First-principles data

| Compound | Symmetry | Case | Method | Result |
|---|---|---|---|---|
| gamma-FeSi$_{2}$ | - | -1% biaxial strain in the (111) plane | r²SCAN-L | average DOS within approximately ±0.2 eV of the Fermi level 0.872 states/eV per atom; Fermi velocity averaged over the Fermi surface 4.024 10⁵ m/s; strain energy 1.380 meV/atom; mean biaxial stress (tension positive) -1.608 GPa |
| ordered V$_{2}$Si$_{0.5}$Sn$_{0.5}$C | P$\bar{6}$m2 | - | HSE06 | average DOS within approximately ±0.2 eV of the Fermi level 0.450 states/eV per atom |